First-principles data

* ZrIrGa5 [P4/mmm], germanium atom occupying a gallium lattice site (GeGa) (12-fold site), 1 in 20: BEEF-vdW substitution energy 0.58 eV
* CrMn3Te8 [R-3m]: hybrid DFT (HSE06) (remark: doubtful: it includes the strain energy of another functional's geometry) formation energy -0.34 eV per atom
* GaAl5P2As4 [P3m1], neutral gallium-on-aluminum antisite (GaAl) (site 4 of 5), 48-atom cell, from the pure elements: WC (remark: doubtful: it includes the strain energy of another functional's geometry) defect formation enthalpy ΔH_f 0.42 eV
* FeIr4Co3 [C2/m], ruthenium atom occupying an iridium lattice site (RuIr), 1 in 16: optPBE-vdW (remark: doubtful: it includes the strain energy of another functional's geometry) substitution energy 0.27 eV
* Cu2SnSiF12 [P-1]: DFT-PBEsol (remark: doubtful) average volume per atom 12.2 A^3/atom
* Co2FeAl [Fm-3m], tungsten atom occupying an aluminum lattice site (WAl), 1 in 8: DFT (r2SCAN) density of electronic states g(E) within roughly 0.4 eV on either side of the Fermi level 0.227 states/eV per atom, electron spin polarization in an energy window around E_F 55.64 %, total magnetic moment per cell 43 Bohr magnetons, largest local magnetic moment (spin contribution) 3.030 Bohr magnetons
* Sc5As2Se2 [Cmce], vanadium atom occupying a scandium lattice site (next to 4 As and 2 Se), 1 in 20: DFT (r2SCAN) density of electronic states g(E) within roughly 0.4 eV on either side of the Fermi level 0.710 states/eV per atom
* VMo2NbS8 [Cm], neutral sulfur-on-molybdenum antisite (S_Mo) (site 2 of 2), 24-atom cell: r2SCAN+rVV10 density of electronic states g(E) within roughly 0.4 eV on either side of the Fermi level 0.394 states/eV per atom